Calculated properties

fcc gold, point defect H<sub>i</sub>[0], 27-site supercell; PBE+D3(BJ) (remark: doubtful); electronic density of states near the Fermi level (within about 0.4 eV) 0.278 states/eV per atom
Mo<sub>2</sub>S<sub>3</sub>Se (space group P3m1, No. 156), point defect Cl<sub>S</sub> (site 3 of 3), 1 of 12 replaced; LDA (remark: doubtful: it includes the strain energy of another functional's geometry); substitution energy E<sub>sub</sub> 1.13 eV